Calculated properties

## (101)-oriented α-cristobalite SiO2 with a single-silanol surface concentration of 4.9 × 10¹⁴ cm⁻², O atom (in C2CoNO3; bonded to N; accepting an H bond from O) of the adsorbed product of the step Co(CO)3(NO) → Co(CO)2(NO)* + CO, coverage 0.61 per nm²
r2SCAN ΔSCF on r2SCAN+rVV10 geometries results
remark: its lab check passed, but had no case like this; the product may have lower forms
core-level O 1s binding energy (from the vacuum level of the adsorbate-free surface, calibrated to one measured line): 538.98 eV
core-level O 1s binding-energy shift (relative to the substrate's own line): 1.01 eV
initial-state part of the O 1s shift (relative to the substrate's own line): 2.18 eV
final-state (screening) part of the O 1s shift (relative to the substrate's own line): -1.17 eV

## hydroxylated monoclinic HfO2(-111), with 2.3 terminal OH and 2.3 bridging OH per nm², surface O atom (bonded to 2 Hf, and to Ge of the adsorbate; 0.7 Å below the adsorbate-free surface's top heavy atom) beside reacted GeCl4 (split into Cl3Ge (on Hf and O) and Cl (on Hf)), coverage 0.76 per nm²
PBEsol ΔSCF on r2SCAN+rVV10 geometries results
remark: its lab check passed, but had no case like this; other products may be lower
core-level O 1s binding energy (from the vacuum level of the adsorbate-free surface, calibrated to one measured line): 535.52 eV
core-level O 1s binding-energy shift (relative to the substrate's own line): 0.17 eV